First-principles data

| formula | symmetry | case | theory | remark | result |
|---|---|---|---|---|---|
| YbH₂O₂Cl(010) surface | #11 | 3.5 Å thick layer | HSE | doubtful | calculated direct band gap 0.281 eV |
| Ni6Cu7Al | Amm2 | - | r²SCAN | - | density of electronic states g(E) within roughly 0.4 eV on either side of the Fermi level 0.790 states/eV per atom; DOS spin polarization near EF -39.68 %; maximum atom-resolved spin moment 0.564 μ_B |
| MgIrRhAl(110) surface | #216 | 4.3 Å thick layer | HSE12s | doubtful: it includes the strain energy of another functional's geometry | surface energy σ 2.1 J m-2 |
| TaNbMo₂ | #35 | - | MACE-MPA-0 (machine-learned potential) | without LO-TO splitting | ω_max(Γ) 230 cm^-1 |
| TaNbSe₈ | #89 | - | r²SCAN | - | density of electronic states g(E) within roughly 0.4 eV on either side of the Fermi level 0.250 states/eV per atom |
| Co₄NiPtAl₆ | #12 | - | r²SCAN | - | crystal density 7.477 g/cc; mean nearest-neighbour distance 2.465 angstrom; a-axis length 8.157 angstrom; b-axis length 5.822 angstrom; unit-cell edge length c 6.423 angstrom; cell angle beta (conventional cell) 108.5 ° |
| In₃Ga₃P₂As₄ | #156 | substitutional Si impurity at the In site (Si_In) (next to 4 P), 1-in-9 replacement | PET-OMat-S (machine-learned potential) | - | substitutional energy 0.5 eV |
| Au₁₂AgZn₃ | #123 | neutral Ag interstitial (Agᵢ), 32-atom supercell, referenced to the pure elements | AM05 | doubtful: it includes the strain energy of another functional's geometry | formation energy E_f 2.8 eV |
| Ta4Al2CN | P-3m1 | - | GGA-PBEsol | - | lowest q = 0 optical phonon frequency ν_opt (minus sign if imaginary) 63.89 cm^-1 |
| MgBeSn2As4 | I-4 | - | HISS | - | calculated direct band gap 1.553 eV |
| CsHgBiF6 | P312 | neutral F interstitial, 27-atom cell | r²SCAN | - | net magnetic moment of the simulation cell (spin only) 1 μ_B; maximum atom-resolved spin moment 0.171 μ_B |
| Ru₂O₅ | #15 | substitutional Cl impurity at the O site (Cl_O) (site 3 of 3), 1-in-20 replacement | r²SCAN | - | substitutional energy 2.4 eV |
| B2 RuAl | Pm-3m | - | GGA-PBEsol | doubtful | density of electronic states g(E) within roughly 0.4 eV on either side of the Fermi level 0.716 states/eV per atom |
| AgMnBr₃ | #12 | neutral Mn-on-Ag antisite (Mn_Ag), 30-atom supercell | rev-vdW-DF2 | - | net magnetic moment of the simulation cell (spin only) 34 μ_B; maximum atom-resolved spin moment 4.334 μ_B |
| Y5Si3 | I4/mcm | neutral Y vacancy (8-fold site), 32-atom cell | r²SCAN | - | average outward displacement of the defect's nearest neighbors -0.103 angstrom; largest atomic shift in the host crystal 0.613 angstrom |
| Au₃GeSb | #2 | - | r²SCAN | doubtful | V/N 22 Å³/atom |
| NbVB | I4/mmm | neutral B vacancy, 30-atom cell, from the pure elements | HSE | doubtful: it includes the strain energy of another functional's geometry | formation energy E_f 3.7 eV |
| Tl₂Se₃ | #2 | - | GGA-PBEsol | - | a-axis length 6.283 angstrom; b-axis length 6.841 angstrom; unit-cell edge length c 7.351 angstrom |
| In₄AlP₃As₂ | #44 | - | HSE | - | enthalpy of formation -0.4 eV per atom |
| MgPt₂ | #141 | neutral missing Pt atom (V_Pt) (next to 6 Mg and 6 Pt), 24-atom supercell | OFR2 | - | density of electronic states g(E) within roughly 0.4 eV on either side of the Fermi level 0.515 states/eV per atom |
| ScCuAlIn | Pmmm | - | OFR2 | - | density of electronic states g(E) within roughly 0.4 eV on either side of the Fermi level 0.529 states/eV per atom |
| Mg₄Si₃GeP₂As₆ | #1 | - | r²SCAN | - | enthalpy of formation -0.4 eV per atom |
| Cu₅Sb | #12 | - | r²SCAN | - | density of electronic states g(E) within roughly 0.2 eV on either side of the Fermi level 0.245 states/eV per atom |
| Pd3Al | P4/mbm | neutral Al vacancy, 32-atom cell, Pd-rich | r2SCAN+SOC | doubtful: it includes the strain energy of another functional's geometry | formation energy E_f 1.1 eV |